## monoclinic gallium oxide, gallium vacancies, Ga lattice site with tetrahedral coordination, defect charge -3, mean over crystal directions, ignoring scattering by mobile carriers
r2SCAN + T-matrix and Boltzmann transport results
remark: this method missed its lab check on dopants that give free carriers; the defect's scattering is probably a little low; the change in the bonds probably reaches beyond the atoms calculated; a lower structure may have been missed; this charge state may not be the stable one
threshold defect concentration (10% decrease in lattice thermal conductivity κ$_{lat}$, 300 K): 2.4e+19 cm^-3
threshold defect concentration (50% decrease in lattice thermal conductivity κ$_{lat}$, 300 K): 3.6e+20 cm^-3

## 3C-silicon carbide, point defect $\mathrm{La_{Si}}$, charge-neutral, 1 unpaired spin
HSE06 (partly with r2SCAN force constants) + T-matrix and Boltzmann transport results
remark: the same calculation in r2SCAN missed its lab check; leaves out scattering by the defect's spin or reorientation; may not be converged in the phonon mesh; from a small supercell, whose images affect the defect strongly
threshold defect concentration (10% decrease in lattice thermal conductivity κ$_{lat}$, 300 K): 1.8e+18 cm^-3
threshold defect concentration (50% decrease in lattice thermal conductivity κ$_{lat}$, 300 K): 3e+19 cm^-3

## m-hafnium oxide, point defect $\mathrm{Mg_{Hf}}$, defects of charge -2, no scattering by free electrons or holes, mean over crystal directions
PBEsol (partly with r2SCAN force constants) + T-matrix and Boltzmann transport results
remark: the same calculation in r2SCAN missed its lab check on dopants that give free carriers; the defect's scattering is probably a little low; the host's anharmonic force constants fit less well than usual
threshold defect concentration (10% decrease in lattice thermal conductivity κ$_{lat}$, 300 K): 5.1e+19 cm^-3
threshold defect concentration (50% decrease in lattice thermal conductivity κ$_{lat}$, 300 K): 7.4e+20 cm^-3

## indium gallium zinc oxide [R3m], point defect $\mathrm{Sb_{Zn}}$, ordered cell, q = +3, no phonon-electron scattering, isotropic average
r2SCAN + T-matrix and Boltzmann transport results
remark: this method missed its lab check on dopants that give free carriers; the defect's scattering is probably a little low; the real, disordered material conducts heat much less well
threshold defect concentration (10% decrease in lattice thermal conductivity κ$_{lat}$, 300 K): 2.2e+19 cm^-3
threshold defect concentration (50% decrease in lattice thermal conductivity κ$_{lat}$, 300 K): 4.6e+20 cm^-3

## β-silicon nitride, point defect $\mathrm{B_{Si}}$, defects of charge -1, no scattering by free electrons or holes, mean over crystal directions
r2SCAN + T-matrix and Boltzmann transport results
remark: this method missed its lab check on dopants that give free carriers; the defect's scattering is probably a little low; this method makes the pure crystal's conductivity far too high; a defect's relative effect may be much too large
threshold defect concentration (10% decrease in lattice thermal conductivity κ$_{lat}$, 300 K): 5e+19 cm^-3
threshold defect concentration (50% decrease in lattice thermal conductivity κ$_{lat}$, 300 K): 8.6e+20 cm^-3

## magnesium oxide, point defect $\mathrm{Sn_{Mg}}$, defect charge +2, carrier-phonon scattering not included
PBEsol (partly with r2SCAN force constants) + T-matrix and Boltzmann transport results
remark: the same calculation in r2SCAN missed its lab check on dopants that give free carriers; the defect's scattering is probably a little low
threshold defect concentration (10% decrease in lattice thermal conductivity κ$_{lat}$, 300 K): 2.1e+19 cm^-3
threshold defect concentration (50% decrease in lattice thermal conductivity κ$_{lat}$, 300 K): 3.1e+20 cm^-3

## wurtzite AlN [P63mc], interstitial Mg, charge +2, no free-carrier scattering, averaged over directions
HSE06 (partly with r2SCAN force constants) + T-matrix and Boltzmann transport results
remark: the same calculation in r2SCAN missed its lab check on dopants that give free carriers; the defect's scattering is probably a little low
threshold defect concentration (10% decrease in lattice thermal conductivity κ$_{lat}$, 300 K): 7.8e+18 cm^-3
threshold defect concentration (50% decrease in lattice thermal conductivity κ$_{lat}$, 300 K): 1.3e+20 cm^-3

## sapphire (alumina), point defect $\mathrm{Ga_{Al}}$, charge state -2, off-center Ga, phonon-carrier scattering neglected, directionally averaged
HSE06 (partly with r2SCAN force constants) + T-matrix and Boltzmann transport results
remark: the same calculation in r2SCAN missed its lab check on dopants that give free carriers; the defect's scattering is probably a little low; may not be converged in the phonon mesh
threshold defect concentration (10% decrease in lattice thermal conductivity κ$_{lat}$, 300 K): 1.8e+19 cm^-3
threshold defect concentration (50% decrease in lattice thermal conductivity κ$_{lat}$, 300 K): 3e+20 cm^-3